DFT results

## ZnO [R3m], (11-20) surface, 4.8 Å film
LDA results
ionization energy: 5.87 eV
expt.: ZnO (P63mc): ionisation energy = 7.82 eV (photoemission threshold)

## In3RhMg12 [P4/mmm]
PBEsol results
bulk modulus: 48 GPa

## AlTa2Zr2C3 [P3m1], B dopant on a C site (B_C) (site 4 of 6), on 1 of 24 sublattice sites
optPBE-vdW results
substitution energy: 0.61 eV

## ZnAg2Sr [R3m]
PBEsol results
volume: 23.5 Å³/atom

## GaZr2Sb3 [P-4m2], Sn dopant on a Ga site (Sn_Ga), on 1 of 4 sublattice sites
r²SCAN results
density of states within about 0.4 eV of the Fermi level: 0.341 states/eV per atom

## Zr3HfSTe7 [P3m1], neutral Zr on the Te site (Zr_Te) (site 4 of 7), 48 atoms per supercell
optPBE-vdW results
density of states within about 0.4 eV of the Fermi level: 0.432 states/eV per atom

## CdCu2SiS4 [Pmn21], As dopant on a Cu site (As_Cu), on 1 of 8 sublattice sites
B3PW91 results
calculated widest gap near the Fermi level: 2.249 eV
calculated gap between filled and empty levels: 2.249 eV
expt.: undoped CdCu2SiS4 (orthorhombic, Pmn21): band gap = 2.45 eV

## SnVO4(100) [I41md], 9.8 Å thin film
HSE03 results
net moment: 0.17 μB/atom

## Cu4Au [Immm], neutral Au on the Cu site (Au_Cu) (next to 1 Au and 11 Cu), 35 atoms per supercell
PBEsol results
density of states within about 0.4 eV of the Fermi level: 0.294 states/eV per atom

## Sc2Ga3AlN6 [C2/m]
rev-vdW-DF2 results
calculated band gap: 1.70 eV

## BaY2S3 [P-3m1], (10-10) surface, 13.8 Å film
optPBE-vdW results
work function: 3.71 eV

## Mo4Zr4CN7 [Pm], neutral vacancy on the N sublattice (V_N) (site 1 of 7), relative to the pure elements, supercell of 32 atoms
PBEsol results
defect formation energy: 3.05 eV

## Ti2WHfO8 [P-4m2]
r²SCAN results
density of states within about 0.4 eV of the Fermi level: 0.222 states/eV per atom

## Hf3Si(111) [Pm-3m], 4.9 Å thin film
HSE06 results
work function: 4.13 eV

## AgCoZr4 [P4/mmm]
PBEsol results
net moment: 0.09 μB/atom

## MgRh2In [P4/mmm], neutral In-on-Mg antisite, 32-atom cell
r²SCAN results
density of states within about 0.4 eV of the Fermi level: 0.303 states/eV per atom

## In2PdIrMg4(11-20) [P-6m2], 9.2 Å thin film
HSE06 results
remark: doubtful
density of states within about 0.2 eV of the Fermi level: 0.392 states/eV per atom

## V4Rh [C2/m], (001) surface, 13.1 Å film
HISS results
work function: 3.95 eV

## NiIrY2(110) [Amm2], 8.4 Å thin film
MACE-MPA-0 (machine-learned potential) results
surface energy: 1.10 J/m2

## Al2Ru3Ta [P4/mmm], Zr dopant on a Ta site (Zr_Ta), on 1 of 4 sublattice sites
r²SCAN results
lattice constant a: 3.081 Å
lattice constant c: 9.035 Å
mean distance from the doped site to its 8 nearest neighbours: 2.702 Å
change in volume per atom: 0.820 %

## IrTiSc(10-10) [P-62m], 3.8 Å thin film
PET-MAD-S 1.6 (machine-learned potential) results
surface energy: 2.01 J/m2

## LaAuGa2 [R-3m], In substituting for Ga, 1 in 16
vdW-DF-cx results
remark: doubtful: it includes the strain energy of another functional's geometry
substitution energy: 0.45 eV

## CdBa2B2O6(100) [C2/m], 8.5 Å thin film
vdW-DF-cx results
calculated smallest direct gap: 2.398 eV

## GaInFe6B [P-6]
PBEsol results
net moment: 1.48 μB/atom